Crystal	Space group	Theory	Result
V3MnPd12	No. 123	DFT-r2SCAN	electrons per atom (filled shells, V 3d) 3.6; band centre from the Fermi level (filled shells, V 3d) -2.01 eV; electrons per atom (filled shells, Mn 3d) 5.4; band centre from the Fermi level (filled shells, Mn 3d) -3.05 eV; electrons per atom (filled shells, Pd 4d) 9.3; band centre from the Fermi level (filled shells, Pd 4d) -3.02 eV
Rb2ZnPu3O12	No. 2	r2SCAN+U	mean Bader charge (Rb) 0.93 e; mean Bader charge (Zn) 1.48 e; mean Bader charge (Pu) 2.77 e; mean Bader charge (O) -0.97 e
V5FeSi2	No. 115	DFT-r2SCAN	volume 12.3 Å³/atom
Ti4ZnGeN2	No. 187	DFT-r2SCAN	permittivity at 633 nm (ε1) -0.93; permittivity at 633 nm (ε2) 18
PdSe8Cl2	No. 61	r2SCAN+rVV10 shifted to the HSE06 gap	calculated onset above band gap 0.13 eV; onset of direct absorption at 10 per μm 2.51 eV; direct absorption at 589 nm 0.00 per μm; efficiency of an ideal solar cell 0.5 μm thick by direct absorption 14.9 %
SrPtCuIn5	No. 44	DFT-r2SCAN	interband ε2 (0.5 eV) 46; interband ε2 (0.75 eV) 42; interband ε2 (1 eV) 48; interband ε2 (1.25 eV) 48; interband ε2 (1.5 eV) 38; interband ε2 (2 eV) 24
BaAlH5	No. 33	DFT-r2SCAN	electron density of states mass 2.9 m_e; effective density of conduction states at 300 K 1.2e+20 per cm³; distance to the next conduction band 0.00 eV; hole mass 0.78 m_e; hole density of states mass 1.3 m_e; effective density of valence states at 300 K 3.6e+19 per cm³
Pd5Pt2	C2/m	DFT-r2SCAN	mean Bader basin volume (Pd) 14.4 Å³; mean Bader basin volume (Pt) 16.5 Å³